DFT results

## HfGeO4 (hafnium germanate) [Cmmm], Ag_Ge defect, 1 out of 4
PBE results
remark: doubtful
total spin moment per cell: 1.031 μB

## layered LCO, H_i^{×} defect, cell size N_atoms = 28
PBEsol results
total spin moment per cell: 0.994 μB
maximum site-projected spin moment: 0.277 μB

## AlScN2 [R3m], Al_i^{×} defect, cell size N_atoms = 28
PBE results
remark: doubtful: the cell isn't fully relaxed
total spin moment per cell: 0.785 μB
maximum site-projected spin moment: 0.187 μB

## Sn2CdMgO6 [R3], vanadium-on-Sn substitution (site 1 of 2), 1 out of 8
vdW-DF2 results
total spin moment per cell: 0.999 μB
maximum site-projected spin moment: 0.899 μB

## Mo3WS4Se4 [P3m1], As_S defect (site 2 of 4), 25% As doping
PBEsol results
remark: doubtful
total spin moment per cell: 0.432 μB
maximum site-projected spin moment: 0.250 μB

## W4S5Se3 [Pm], In substituting for W (site 3 of 4), 12.5% In
PBEsol results
remark: doubtful: the moment doesn't fit the electron count, so bands are partly filled on this k-mesh
total spin moment per cell: 0.781 μB
maximum site-projected spin moment: 0.119 μB

## 21R-SiC [R3m], B substituting for C (site 1 of 7), 14.3% B
PBEsol results
remark: doubtful
total spin moment per cell: 0.119 μB
maximum site-projected spin moment: 0.046 μB

## MgGe2O5 [Pc], P_O defect (site 2 of 10), 1 out of 20
PBE+D3 results
total spin moment per cell: 1 μB
maximum site-projected spin moment: 0.638 μB

## Ge3Si3N8 [Pm], Bi_Ge defect (site 3 of 3), 1 out of 6
WC results
remark: doubtful: the moment doesn't fit the electron count, so bands are partly filled on this k-mesh
total spin moment per cell: 0.880 μB
maximum site-projected spin moment: 0.222 μB

## zinc-blende BeS [F-43m], neutral Be vacancy, 54-atom cell
revPBE results
total spin moment per cell: 2 μB
maximum site-projected spin moment: 0.230 μB

## NaLiTa2O6 [R3], Ti substituting for Ta (site 2 of 2), 1 in 8
PBEsol results
remark: doubtful
total spin moment per cell: 1 μB

## ZnMg4O5 [C2/m], Li_Mg defect (site 1 of 2), 8.33% Li doping
PBEsol results
remark: doubtful: the moment doesn't fit the electron count, so bands are partly filled on this k-mesh
total spin moment per cell: 0.716 μB
maximum site-projected spin moment: 0.073 μB